Calculated properties

Cu3AuAg8 (C2/m) was studied in LDA (VWN) (remark: doubtful: it includes the strain energy of another functional's geometry), where its energy of mixing ΔE_mix (reference states: AuAg2 and CuAg2, both in space group Immm) equals 20.57 meV per atom.
ZnPd2Ti (I4/mmm) was studied in PBEsol, where its ρ0λ averaged over transport directions equals 39.94 10⁻¹⁶ Ω m², its (ρλ)_ab equals 45.46 10⁻¹⁶ Ω m², its ρλ along the c-axis equals 32.14 10⁻¹⁶ Ω m² and its Poisson's ratio (Voigt–Reuss–Hill average) equals 0.338.
Cu2YMg (Fm-3m) was studied in WC, where its enthalpy of formation equals -0.17 eV/atom.
Experiment gives Li2O (cubic, Fm-3m) a formation enthalpy of -597.9 kJ/mol (298.15 K). Within RPA@r²SCAN, Li2O (dilithium oxide) (P42/mnm) (starting from orthorhombic Pnnm) (remark: doubtful: it includes the strain energy of another functional's geometry) is found to have an enthalpy of formation of -1.97 eV/atom.